Computed values

formula, space group, functional, remark, ΔH_mix relative to Be2Hf (P6/mmm) and Be2Zr (P6/mmm) [meV atom⁻¹]
Be4HfZr, C2/m, optB86b-vdW, doubtful: it includes the strain energy of another functional's geometry, 0.475